Calculated properties

| compound | system | functional | remark | result |
|---|---|---|---|---|
| thermal ALD of Cu from [Cu(MeNC(Me)NMe)]2 and SiH4 (precursor first) on Cu(111) | doses: 10 Pa for 2 s then 100 Pa for 10 s, with 5 s purges, Me-amd: N,N'-dimethylacetamidinate | a mean-field microkinetic model on r2SCAN+rVV10//rev-vdW-DF2 (worse than guessing on published processes) | this model missed its lab check; the precursor already loosens a ligand as it lands; the model has no sink for the precursor's carbon, so any that stays limits growth; unlimited, CVD-like growth from an endless supply of gas, with solid Si favoured | net Cu growth per cycle (100 °C) 1.7 atoms/nm²; net Cu growth per cycle (200 °C) 75 atoms/nm² |
| CH3C(CH2)NH adsorbed on Hf/N-terminated HfN(100) | - | r2SCAN+rVV10//rev-vdW-DF2 | the same calculation in rev-vdW-DF2 missed its lab check | formation energy (against CH4(g), NH3(g) and H2(g)) 1.35 eV |
| perovskite SrZrO3 with 2 Ta substituting for Zr and 1 Sr vacancy per 8 formula units | lowest-energy configuration found, zero stress, space group P1, pseudocubic axes with a ≤ b ≤ c | r2SCAN+rVV10 | not checked against measurements | lattice constant a 4.057 Å; lattice constant b 4.064 Å; lattice constant c 4.077 Å; volume per formula unit 67.23 Å³; mean bond angle at the anions that join octahedra 159.5 degrees; largest deviation of a cell angle from 90° 0.2 degrees |
| free-standing (010) slab of polar orthorhombic (Pca21) Hf0.5Zr0.5O2 with 2 cation layers | both faces modified, each with 2 × (2 F replacing one O) per 27 Å² cell, Hf and Zr occupying alternate planes, polar along c | r2SCAN+rVV10 | not checked against measurements; it may have no barrier to the lower form; only metastable | energy above the lowest structure found for this film 456 meV per cation |